Calculated properties

With rev-vdW-DF2, we obtain for the reaction CCH2CH2CCCHCHC* → CCH2CH2C* + CCHCHC* on Ir(111) precovered with 5.8 O per nm² (1.03 nm² cell) (remark: this method missed its lab check on clean surfaces' barriers; the layer rearranges into a higher form than its reference, and a lower one may exist; the barrier may be too high, as the path starts above the reactants' lowest state) an activation energy (Ea) relative to the adsorbed reactant state of 1.52 eV. Calculations on an In atom (neighbours O at 2.02, 2.07, 2.10, 2.29 and 2.37 Å; nearest metal Zn at 2.78 Å; 2.72 Å from the defect) at an O vacancy holding one H (charge 0; as H on metal; the missing O was bonded to 3 In; nearest metals In at 2.0 Å, In at 2.0 Å, In at 2.7 Å, In at 3.4 Å and In at 3.5 Å) in a-In-Zn-O (cation ratio In:Zn = 2:1) with r2SCAN (remark: not checked against measurements; a learned potential made the glass; it may ionize in a larger cell; this method's Ga and In couplings were 30 to 70% too small in two measured radicals; the isotropic part lacks core polarization; this form is never the stable one in HSE06) yield an isotropic part of the ¹¹⁵In hyperfine tensor of -48.8 MHz, a weakest principal hyperfine coupling to the indium-115 nucleus of -35.9 MHz, a middle eigenvalue of the In-115 hyperfine matrix (ordered by magnitude) of -55.0 MHz and a largest-magnitude principal value of the ¹¹⁵In hyperfine tensor of -55.6 MHz.